{"formula": "Si0.5Ge0.5(100) with all dimers as OH–Si–Ge–H, alternating in orientation along the row", "case": "Hf atom (bonded to 4 Cl, and to O of the surface) of intact adsorbed HfCl4, at a coverage of 0.82/nm²", "xc": "r2SCAN ΔSCF on r2SCAN+rVV10 geometries", "remark": "not checked against measurements; one random arrangement of the alloy; less sure for a transition metal in a compound", "Hf 4f7/2 BE shift, initial-state part (reference: Hf bonded to 4 Cl in gas-phase HfCl4) [eV]": -0.51}